compound; case; functional; remark; result
α-cristobalite SiO2(101) with single silanols (one OH per surface Si) at 4.9 per nm²; "reaction O-Sb(OEt)2* + H2S → O-Sb(OEt)(SH)* + EtOH (co-reactant's ligand exchange; following O-H* + Sb(OEt)3 → O-Sb(OEt)2* + EtOH; the grafted Sb is bonded to one O of the surface), in-plane supercell area 1.63 nm²"; transition-state theory on HSE06-D3(BJ)//r²SCAN+rVV10; r2SCAN+rVV10 missed its lab check on barriers; "lg(k/s⁻¹), adsorbed state → TS, at 300 °C 7.7; lg(k/s⁻¹), adsorbed state → TS, at 400 °C 8.2"
Si(100)-2×1 slab with the dangling bond of every dimer atom saturated by one H; reaction Si-H* + Ti(NMe2)4 → Si-NMe2* + TiH(NMe2)3 (ligand's swap with surface hydrogen), A_cell = 1.18 nm²; transition-state theory on HSE06-D3(BJ)//r²SCAN+rVV10 with a ωB97M-V cluster correction; "not checked against measurements; the products lie above the transition state"; "log10(k_f/s⁻¹) at 100 °C starting from the adsorbed pre-reaction complex -0.8; log10(k_f/s⁻¹) at 200 °C starting from the adsorbed pre-reaction complex 1.9; log10(k_f/s⁻¹) at 300 °C starting from the adsorbed pre-reaction complex 3.7; log10(k_f/s⁻¹) at 400 °C starting from the adsorbed pre-reaction complex 5.0"
otherwise H-covered Ge(110); reaction AlCl3(g) → AlCl2* + Cl* (dissociative adsorption) at two bonded surface atoms (bare Ge and bare Ge), 1.36 nm² cell; transition-state theory on rev-vdW-DF2//r²SCAN+rVV10; r2SCAN+rVV10 missed its lab check on barriers; "lg(k/s⁻¹), adsorbed state → TS, at 300 °C 10.7; lg(k/s⁻¹), adsorbed state → TS, at 400 °C 11.0; lg(k/s⁻¹), adsorbed state → TS, at 500 °C 11.2"